First-principles data

bare RuAl(110), ordered monolayer of the thiol C12H10S (R-SH → RS* + ½ H2, R = biphenyl-4-yl), 3.99 molecules per nm², 2 per cell by rev-vdW-DF2 (remark: this kind of calculation missed its lab check; r2SCAN+rVV10's magnetism here may be an artefact) => d_SAM (top uncoated-surface atom to top adsorbate atom, excl. H) 9.1 Å
unmodified rhodium (111), ordered monolayer of the alkyne C14H26 (R-C≡CH → RCC* + ½ H2, R = dodecyl), 1-molecule cell, 5.36 molecules/nm² by rev-vdW-DF2 (remark: this kind of calculation missed its lab check) => d_SAM (top uncoated-surface atom to top adsorbate atom, excl. H) 17.2 Å
unmodified tantalum (110), ordered monolayer of the amine C6H7N (R-NH2 → RNH2*, R = phenyl), 2-molecule cell, 3.72 molecules/nm² by rev-vdW-DF2 (remark: this kind of calculation missed its lab check; a ring has leant over, and binds through its carbons) => d_SAM (top uncoated-surface atom to top adsorbate atom, excl. H) 4.4 Å
unmodified ruthenium (0001), ordered monolayer of C6H6O (R-OH → RO* + ½ H2, R = phenyl), 2-molecule cell, 4.54 molecules/nm² by rev-vdW-DF2 (remark: this kind of calculation missed its lab check) => d_SAM (top uncoated-surface atom to top adsorbate atom, excl. H) 4.9 Å
uncoated TiC(100) substrate, ordered monolayer of the phosphonic acid C6H7O3P (R-PO(OH)2 → RPO3H* + ½ H2, R = phenyl), 2-molecule cell, 3.06 molecules/nm² by rev-vdW-DF2 (remark: this kind of calculation missed its lab check) => d_SAM (top uncoated-surface atom to top adsorbate atom, excl. H) 6.6 Å
clean rutile TiO2(110) slab, ordered monolayer of the carboxylic acid C13H10O2 (R-COOH → RCOO* + H*, R = biphenyl-4-yl, H* on a surface anion), 2-molecule cell, 3.49 molecules/nm² by rev-vdW-DF2 (remark: this kind of calculation missed its lab check; sensitive to the slab's thickness) => d_SAM (top uncoated-surface atom to top adsorbate atom, excl. H) 8.6 Å
unmodified copper (110), ordered monolayer of the thiol C8H18S (R-SH → RS* + ½ H2, R = octyl), 2-molecule cell, 4.46 molecules/nm² by rev-vdW-DF2 (remark: this kind of calculation missed its lab check; without the metal adatoms that real thiolates bind) => d_SAM (top uncoated-surface atom to top adsorbate atom, excl. H) 9.4 Å
clean Ta-terminated θ-TaN(0001), ordered monolayer of the phosphonic acid C4H11O3P (R-PO(OH)2 → RPO3H* + ½ H2, R = butyl), 1-molecule cell, 3.36 molecules/nm² by rev-vdW-DF2 (remark: this kind of calculation missed its lab check; a packing that reacted further is lower, so the layer may not last) => d_SAM (top uncoated-surface atom to top adsorbate atom, excl. H) 5.1 Å
hydroxylated monoclinic ZrO2(-111) surface carrying 4.5 bridging OH per nm², ordered monolayer of the silanetriol C18H40O3Si (O-H* + R-Si(OH)3 → O-Si(OH)2R* + H2O, R = octadecyl), 2-molecule cell, 4.51 molecules/nm² by rev-vdW-DF2 (remark: this kind of calculation missed its lab check; the silanes aren't cross-linked; includes a rearrangement of the surface) => d_SAM (top uncoated-surface atom to top adsorbate atom, excl. H) 19.4 Å
bare GaN(10-10), ordered monolayer of the phosphonic acid C8H19O3P (R-PO(OH)2 → RPO3H* + H*, R = octyl, H* on a surface anion), 4.06 molecules per nm², 2 per cell by rev-vdW-DF2 (remark: this kind of calculation missed its lab check; protons moved, so the layer isn't quite the equation's product) => d_SAM (top uncoated-surface atom to top adsorbate atom, excl. H) 10.6 Å
unmodified iridium (111), ordered monolayer of the carboxylic acid C13H10O2 (R-COOH → RCOO* + ½ H2, R = biphenyl-4-yl), 2-molecule cell, 3.93 molecules/nm² by rev-vdW-DF2 (remark: this kind of calculation missed its lab check) => d_SAM (top uncoated-surface atom to top adsorbate atom, excl. H) 11.2 Å
(001) face of bare monoclinic HfO2, ordered monolayer of the thiol C7H8S (R-SH → RS* + H*, R = benzyl, H* on a surface anion), 2-molecule cell, 2.53 molecules/nm² by rev-vdW-DF2 (remark: this kind of calculation missed its lab check; includes a rearrangement of the surface) => d_SAM (top uncoated-surface atom to top adsorbate atom, excl. H) 4.4 Å